| compound | case | method | remark | result |
|---|---|---|---|---|
| Al substitution for W at the (114)[1-10] symmetric tilt GB in C11b-type WSi2 | Γ = 1/0.82 atoms/nm² | PBEsol | not checked against measurements | change in Griffith work of interfacial separation per solute atom (Rice-Wang, negative if embrittling), solute at the energetically preferred site on either fracture surface -1.69 eV |
| Cl on the Al site at the metastable symmetric Σ5 [001] tilt boundary with (310) boundary plane in θ-CuAl2 | Γ = 1/0.91 atoms/nm² | r²SCAN | not checked against measurements; a lower structure may exist | change in Griffith work of interfacial separation per solute atom (Rice-Wang, negative if embrittling), solute at the energetically preferred site on either fracture surface -1.46 eV; W_sep(segregated) − W_sep(clean), solute at the lowest-energy site on either fracture surface -0.26 J/m2; free-surface segregation energy ΔE_seg^FS in CuAl2, relative to the solute on a substitutional bulk site, for the most stable site on either fracture surface (negative = segregation favored) -3.33 eV |
| F-doped Σ5 (001) twist grain boundary in fcc Rh | Γ = 1/0.72 atoms/nm² | PBEsol | only its sign in r2SCAN was checked against measurements | change in Griffith work of interfacial separation per solute atom (Rice-Wang, negative if embrittling), solute kept at the site where cleavage finds it -2.18 eV |
| C at the Mo(110)/Si-terminated 3C-SiC(111) coincidence interface | one impurity atom per 0.84 nm², near-coincidence match of 6:5 surface cells, in-plane rotation 19.5°, misfit accommodated by straining SiC 2.3% and 0.2% | PBEsol | the same calculation in r2SCAN missed its lab check; an idealized interface, with no sites tried inside the SiC; includes a transfer of charge that parted faces wouldn't have | solute-induced change in the work of separation per solute atom in the Rice-Wang model, solute on the SiC side after fracture (negative = embrittling) 0.49 eV |
| Sb substituting for Si at the coincidence interface of tetragonal WSi2(110) with Si-terminated 3C-SiC(111) | one impurity atom per 0.71 nm², near-coincidence match of 4:9 surface cells, in-plane rotation 0.2°, misfit accommodated by straining SiC -1.7% and -2.5% | PBEsol | the same calculation in r2SCAN missed its lab check; an idealized interface, with no sites tried inside the SiC; includes a transfer of charge that parted faces wouldn't have | solute-induced change in the work of separation per solute atom in the Rice-Wang model, solute on the SiC side after fracture (negative = embrittling) -1.97 eV |
| Pd at the Cu/TaN coincidence phase boundary, (111) plane of Cu against the Ta-terminated (0001) plane of WC-type TaN | one impurity atom per 0.66 nm², near-coincidence match of 4:3 surface cells, in-plane rotation 30°, misfit accommodated by straining TaN -0.6% and -0.6% | PBEsol | the same calculation in r2SCAN missed its lab check; an idealized interface, with no sites tried inside the TaN; the conductor would break within itself first | solute-induced change in the work of separation per solute atom in the Rice-Wang model, solute on the Cu side after fracture (negative = embrittling) 0.08 eV |
| Ru at the Σ13 (510)[001] STGB in bcc Mo | Γ = 1/0.76 atoms/nm² | RPBE | only its sign in r2SCAN was checked against measurements | change in Griffith work of interfacial separation per solute atom (Rice-Wang, negative if embrittling), solute at the energetically preferred site on either fracture surface -0.34 eV |
| P substitution for Si at the (103)[010] symmetric tilt GB in C11b-type MoSi2 | Γ = 1/0.99 atoms/nm² | PBEsol | not checked against measurements | change in Griffith work of interfacial separation per solute atom (Rice-Wang, negative if embrittling), solute kept at the site where cleavage finds it -0.67 eV |
| Mg impurity at the (11-21) symmetric tilt boundary with [1-100] tilt axis in hexagonal close-packed Ru | Γ = 1/0.84 atoms/nm² | PBEsol | only its sign in r2SCAN was checked against measurements | change in Griffith work of interfacial separation per solute atom (Rice-Wang, negative if embrittling), solute kept at the site where cleavage finds it -1.31 eV |
| grain-boundary H in fcc Ir, S11 (113)[1-10] symmetric tilt boundary | Γ = 1/0.86 atoms/nm² | RPBE | only its sign in r2SCAN was checked against measurements | change in Griffith work of interfacial separation per solute atom (Rice-Wang, negative if embrittling), solute at the energetically preferred site on either fracture surface -1.32 eV |
| Zn at the fcc Cu Σ13 (320)[001] symmetric tilt boundary | Γ = 1/0.69 atoms/nm² | RPBE | only its sign in r2SCAN was checked against measurements | change in Griffith work of interfacial separation per solute atom (Rice-Wang, negative if embrittling), solute at the energetically preferred site on either fracture surface -0.10 eV |
| O atom in an interstitial site at the Σ9 (221) symmetric tilt grain boundary with tilt axis [1-10] in CsCl-type RuAl | Γ = 1/0.80 atoms/nm² | RPBE | not checked against measurements | change in Griffith work of interfacial separation per solute atom (Rice-Wang, negative if embrittling), solute at the energetically preferred site on either fracture surface -1.07 eV |